DFT results

Compound & Space group & System & Functional & Remark & Surface energy [J m⁻²] \\
\hline
Ca$_2$Cu$_2$Ga(010) surface & C2/c, No. 15 & film 11.1 angstroms in thickness & GGA-PBEsol & - & 0.95 \\
HfIrCoIn(110) surface & F-43m, No. 216 & film 4.5 angstroms in thickness & HSEsol & doubtful: it includes the strain energy of another functional's geometry & 2.08 \\